Computed values

Calculations on IrMgSm₂O₆ [P2₁/c, #14] with PBEsol+U yield an ε(0) of 18. Calculations on MnBa₂B₆O₁₂ [R-3, #148] with r2SCAN+U and HSE06 yield an ε(0) of 8.